Computed values

- monoclinic HfO2 (P21/c), Sc on Hf's site next to Ti on Hf's site, charge 0, spin 1/2, about C1 symmetry, nucleus: O with 3 Hf at 2.03 to 2.16 Å, 2.85 Å from the atom with the most spin: r2SCAN on HSE06 geometries (remark: a lower, rearranged state exists) oxygen-17 quadrupole coupling constant (QCC) -1.07 MHz, local spin population from Voronoi analysis 0.049 electrons
- monoclinic ZrO2, zirconium-site tungsten (WZr), charge -1, spin 3/2, about C1 symmetry, nucleus: O with 2 Zr at 2.00 to 2.15 Å and 1 W at 2.03 Å, 2.03 Å from the atom with the most spin: r2SCAN on HSE06 geometries oxygen-17 quadrupole coupling constant (QCC) -1.26 MHz, local spin population from Voronoi analysis 0.102 electrons
- α-Al2O3, aluminum-site manganese (MnAl), charge 0, spin 2, about C1 symmetry, nucleus: O with 3 Al at 1.83 to 1.94 Å and 1 Mn at 1.96 Å, 1.96 Å from the atom with the most spin: r2SCAN on HSE06 geometries oxygen-17 quadrupole coupling constant (QCC) 2.13 MHz, local spin population from Voronoi analysis 0.074 electrons
- MgO (Fm-3m), Al on Mg's site next to Sc on Mg's site, charge +1, spin 1/2, about C2v symmetry, nucleus: O with 1 Al at 1.93 Å, 4 Mg at 2.05 to 2.35 Å and 1 Sc at 2.20 Å, 2.2 Å from the atom with the most spin, mean of 2 alike: r2SCAN on HSE06 geometries oxygen-17 quadrupole coupling constant (QCC) -1.32 MHz, local spin population from Voronoi analysis 0.033 electrons
- ZrHfO4 (Pc), nitrogen–nitrogen defect pair (NO–NO), polar orthorhombic phase, Hf and Zr in alternate (001) planes, charge +3, spin 1/2, on the O site with 2 Hf and 1 Zr at a mean 2.11 Å and the O site with 2 Hf and 2 Zr at a mean 2.19 Å, about C1 symmetry, nucleus: O with 2 Hf at 2.04 to 2.15 Å and 1 Zr at 2.18 Å, 2.61 Å from the atom with the most spin: r2SCAN on HSE06 geometries oxygen-17 quadrupole coupling constant (QCC) 0.81 MHz, local spin population from Voronoi analysis 0.026 electrons